DFT results

| Compound | Functional | Relative energy (starting structure = 0) [eV] |
|---|---|---|
| Si: silicon with 2 B and 1 F added, and 1 Si removed, in charge state −1, structure a1487e | r2SCAN | -1.83 |